crystal	case	method	remark	reaction energy (from the separated reactants to the adsorbed products) [eV]	reaction energy (from the separated reactants to the separated products) [eV]	desorption energy of the gaseous product [eV]
amorphous HfO$_2$ with 6.7×10¹⁴ OH/cm²	reaction O-H* + InCp → O-In* + CpH (InCp = (cyclopentadienyl)indium), in-plane cell area 1.19 nm²	r2SCAN+rVV10	not checked against measurements; one patch of a glass that a learned potential made	-0.66	-0.19	0.48